Calculated properties

At the r2SCAN meta-GGA level, an O atom (bonded to 2 Hf at 2.15 to 2.17 Å and 3 Ti at 2.15 to 2.42 Å; 3.1 Å from the defect's centre; 1.4 Å outside the electrode's outer plane) at interstitial N (1.4 Å outside the electrode's outer plane) in a stack of monoclinic HfO2(001) between TiN(111) electrodes (remark: one small model of the interface) shows an O Bader charge (ground state) of -1.48 e.

At the r2SCAN+rVV10 level, the band of the antisymmetric Si-C stretch of CH3 bonded to Si (mixed with the rock of CH3 bonded to Si; 2 modes per cell) at the reacting site after the step SiMe3(NMe2) → SiMe3* + NMe2* on pristine (0001) facet of alpha-Al₂O₃ (1.4 nm² cell) (remark: such values missed their lab check in r2SCAN+rVV10; other bonds also changed, which the equation doesn't show; the product may have lower forms) shows an ω_harm (intensity-weighted mean) of 683 1/cm.

According to r2SCAN+rVV10//rev-vdW-DF2, the reaction AlH(Me-amd)* → Al(Me-amd)* + H* on Al-terminated NiAl(100) (Me-amd: N,N'-dimethylacetamidinate) (remark: the same calculation in rev-vdW-DF2 missed its lab check) has a barrier height from the adsorbed reactant to the transition state of 0.84 eV.

At the r2SCAN ΔSCF level, the complex formed by a Hf-on-La substitution and a Zr-on-La substitution (HfLa–ZrLa) in A-type lanthanum sesquioxide (charge +2, on the O site with 4 La at 2.37 to 2.45 Å, atom: O with 1 Hf at 2.16 Å, 1 Zr at 2.16 Å and 2 La at 2.53 Å, 2.2 Å from the defect) (remark: such values missed their lab check) shows an O 1s binding energy shift with respect to the corresponding site in the pristine bulk of 0.64 eV, an O 1s BE shift referenced to the mean over O sites in the pristine host of 0.77 eV, an O 1s BE shift due to initial-state effects, relative to the same lattice site in the pristine bulk of 0.53 eV and a final-state contribution to the O 1s core-level shift relative to the same site in the perfect crystal of 0.11 eV.

At the DD-PBE0 on HSE06 geometries level, an Au substitutional (AuC) in C (carbon) (space group Fd-3m, cubic) (charge +1, spin 1, about C3v symmetry, nucleus: C with 4 C at 1.52 to 1.55 Å, 3.94 Å from the atom with the most spin, mean of 6 alike) shows a ¹³C Fermi contact term a of 16.2 MHz, a b(¹³C) (where A∥ = a + 2b) of 2.24 MHz and a site spin magnetisation (Voronoi-cell integration) of 0.034 electrons.

At the DD-PBE0 on HSE06 geometries level, a Ni-on-B substitution (NiB) in c-boron nitride (charge +1, spin 1, about Cs symmetry, nucleus: B with 4 N at 1.53 to 1.57 Å, 2.61 Å from the atom with the most spin, mean of 2 alike) shows an isotropic hyperfine parameter a for ¹¹B of -2.13 MHz, a ¹¹B anisotropic hyperfine constant b (A∥ = a + 2b) of 1.39 MHz, a nuclear quadrupole coupling constant of ¹¹B of -0.26 MHz and a site spin magnetisation (Voronoi-cell integration) of 0.003 electrons.

According to r2SCAN with semicore states, an O atom (bonded to 2 In and 2 Zn at 2.03 to 2.18 Å) in amorphous In-Ga-Zn-O (In:Ga:Zn = 2:1:2) (defect-free, quenched sample 5) (remark: such values missed their lab check; a learned potential made the glass) has a nuclear quadrupole coupling constant C_Q of ¹⁷O of -3.03 MHz.

According to DFT-LDA, rock salt Zn0.67Mg0.33O with Si on 4.17% of the cation sites and compensating vacancies on 4.17% of the cation sites (stress-free, one quasi-random Zn28Mg16Si2O48 cell) (remark: not checked against measurements) has an a of 4.180 Å.

According to r2SCAN on HSE06 geometries, the complex formed by a F-on-O substitution and a Ga-on-Zr substitution (FO–GaZr) in monoclinic zirconium(IV) oxide (space group P2₁/c, monoclinic) (charge +1, spin 1/2, on the O site with 3 Zr at a mean 2.09 Å, about C1 symmetry, nucleus: O with 3 Zr at 2.03 to 2.18 Å, 2.91 Å from the atom with the most spin) (remark: a lower, rearranged state exists; in a test radical the isotropic part was over 25% off the all-electron value) has a ¹⁷O hyperfine coupling (A_xx + A_yy + A_zz)/3 of -6.08 MHz and a ¹⁷O dipolar hyperfine coupling T (A∥ = a_iso + 2T) of -6.02 MHz.

According to RPBE on r2SCAN geometries, La migration by the vacancy mechanism in NbAl3 (space group I4/mmm) (on Al's site, paired with a vacancy of Al) (remark: the same calculation in r2SCAN missed its lab check) has an E_a for diffusion at constant c_v of 1.42 eV.

According to RPBE//rev-vdW-DF2, the reaction Ni(CH2CHCH2)(Cp)* → Ni(cyclo[CCHCHCHCH])(CH2CHCH2)* + H* on Ni/Si-terminated NiSi(111) precovered with 7.8 Ni per nm² (1.16 nm² cell) (remark: it binds differently on the clean surface) has a TS energy shift, covered minus clean surface, gas-referenced of -1.40 eV.

According to r2SCAN+rVV10, the band of the antisymmetric N-H stretch of weakly hydrogen-bonded NH2 bonded to Ga and Hf (one mode per cell) at the reacting site after the step N-H* + HfCl4 → N-HfCl3* + HCl on GaN(10-10) with all Ga on-top sites singly occupied by NH₂ and all N on-top sites by H (1.0 nm² cell) (remark: not checked against measurements; the product may have lower forms) has an infrared intensity per cell for polarization perpendicular to the surface of 0.5 km/mol.

According to HSE06 on r2SCAN+rVV10 geometries, polar orthorhombic (Pca21) ZrO2 with Al on 6.25% of the cation sites and W on 3.12% of the cation sites (stress-free, one quasi-random Zr29Al2WO64 cell, uniform polarization reversal through the tetragonal structure) (remark: the tetragonal structure is distorted) has a theoretical E_g (at the transition state) of 4.2 eV.

According to r2SCAN meta-GGA, substitutionally S-doped InAlP₂ (P-4m2, 6.25% of P sites, 1.4×10²¹ cm⁻³) (ordered alloy, periodic array of neutral dopants, at the undoped r2SCAN lattice, no spin-orbit coupling) (remark: the same calculation in HSE06 missed its lab check; the sampled k-points may miss some valleys) has a conduction-electron optical mass m_opt of 0.444 m0 and an unscreened plasma energy ħω_p of 2.06 eV.

According to r2SCAN ΔSCF on r2SCAN+rVV10 geometries, an N atom (bonded to H and 2 C, and to Zn of the surface; donating an H bond to O) of intact adsorbed HNMe2 on hydroxyl-terminated wurtzite ZnO(0001) with bridging OH at a surface density of 5.6 nm⁻² (coverage 0.92 per nm²) (remark: not checked against measurements; the slab has an unscreened polarization field; a bond of the surface opens) has a N 1s XPS binding-energy shift relative to N bonded to H and 2 C in HNMe2 vapour of -1.52 eV, an initial-state part of the N 1s shift (relative to N bonded to H and 2 C in gaseous HNMe2) of 0.39 eV and a final-state (screening) part of the N 1s shift (relative to N bonded to H and 2 C in gaseous HNMe2) of -1.91 eV.

According to harmonic transition-state theory on rev-vdW-DF2, CHCO(a) → CH(a) + CO(a) on the iridium (100) surface (remark: this method missed its lab check on barriers) has a log10 of the forward rate constant in s⁻¹ at 200 °C of 8.6, a log10 of the forward rate constant in s⁻¹ at 300 °C of 9.5, a log10 of the forward rate constant in s⁻¹ at 400 °C of 10.1 and a log10 of the reverse rate constant in s⁻¹ at 300 °C, per site at unit coverages of -2.8.

At the r2SCAN+rVV10 level, the reaction WF6 → WF5* + F* (dissociative adsorption) on bare InP(110) (1.47 nm² cell) shows a d_W-P (new bond, final state) of 2.39 Å and a d_F-In (new bond, final state) of 1.97 Å.

According to LAK on r2SCAN geometries, an O atom (bonded to 3 Ga; 3.21 Å from the defect) at an O vacancy with two H 4.2 and 7.2 Å away (charge +2; as one H on metal and a hydroxyl; the missing O was bonded to 3 Ga; the metals nearest to the vacant site are Ga at 1.9 Å, Ga at 2.2 Å, Ga at 2.3 Å, Ga at 3.0 Å and Ga at 3.0 Å) in non-crystalline In-Ga oxide of metal composition In:Ga = 1:5 (remark: such values missed their lab check; a learned potential made the glass) has a nuclear quadrupole coupling constant C_Q of ¹⁷O of 3.83 MHz.

According to r2SCAN meta-GGA, the N interstitial (Nᵢ) in HfZrO₄ (hafnium zirconate) (space group Pc, monoclinic) (net spin 0 μB at charge +5 and 1 μB at charge +4, in a metastable form at charge +5) (remark: one charge is never the lowest (negative U); an unsure charge correction; other motions may carry the capture; one charge would lose its carrier to a band; a lower structure may be missing; from an extrapolated curve; such barriers missed their lab check, and real ones can be far lower) has a Marcus barrier for electron capture in charge state +5 of 2.24 eV.

At the r2SCAN meta-GGA level, an O atom (bonded to 3 In and 1 Ga; 3.00 Å from the defect) at interstitial H (charge -1; as a hydroxyl; nearest metals In at 2.3 Å, In at 2.4 Å, In at 2.7 Å, In at 2.9 Å and In at 2.9 Å) in non-crystalline In-Ga oxide of metal composition In:Ga = 3:1 (remark: not checked against measurements; a learned potential made the glass; metals trap two of the electrons, and in HSE06 such forms are almost never as stable as charge +1; without the cell's charged background, about 0.2 eV higher per unit of positive charge; with the core hole its sign may differ) shows an O 1s binding energy shift in the initial-state approximation, relative to the O mean in the pristine film of 0.00 eV and an initial-state O 1s core-level binding energy shift relative to the same atom in the defect-free structure of -0.02 eV.

At the r2SCAN meta-GGA level, Ge on Ga's site at the perfect screw dislocation in GaAs (space group F-43m) (Burgers vector 1/2⟨110⟩, line along ⟨110⟩, core structure: glide set, reconstructed with a double period, one defect per 16.0 Å of line) shows a shortest bond length of Ge at the dislocation core in the +1 charge state of 2.44 Å, a Löwdin atomic charge of Ge at the dislocation core (defect charge state +1) of 0.13 e, a separation between the most favourable binding site and the centre of the dislocation core in charge state +1 of 1.3 Å and an excess Voronoi volume of its most stable site in the clean dislocation core, for charge state +1 of 5.3 %.

According to CCSD(T)//ωB97X-D3(BJ), the gas-phase dissociative ionization e⁻ + Mg(NEt2)(OH) → Mg(NEt2)⁺ (rearranged) + OH + 2 e⁻ (remark: not checked against measurements) has an E_th (thermochemical, 0 K) of 11.35 eV.

At the r2SCAN ΔSCF on r2SCAN+rVV10 geometries level, a surface Hf atom (bonded to 6 O, and to F of the adsorbate; 1.3 Å below the adsorbate-free surface's top heavy atom) beside reacted CF2 (split into CF (on Hf and O) and F (on Hf)) on clean monoclinic HfO₂(-111) slab (coverage 0.76 per nm²) (remark: its lab check passed, but had no case like this; its calibration, in a metal, may not carry over; other products may be lower; less sure for a transition metal in a compound) shows a Hf 4f7/2 core-level binding energy (CLBE, from the surface's pre-adsorption vacuum level, aligned to one measured peak) of 21.45 eV.

According to RPBE//r2SCAN+rVV10, the etch step (*Ge)GeCl3 + HCl(g) → *GeH + GeCl4(g) (HCl breaking the last Ge-Ge back bond; once the site has reacted with 2 Cl2) on Cl-covered Si₀.₅Ge₀.₅(100) surface (2×1, 1 Cl on each dimer atom) (at the Ge that starts bonded to Cl at 2.17, Cl at 2.17, Cl at 2.18 and Ge at 2.57 Å, whose 2.57 Å bond breaks, 1.22 nm² cell) (remark: not checked against measurements; includes the strain of a crowded layer; one random arrangement of the alloy) has a reactant adsorption energy (negative if bound) of 0.06 eV.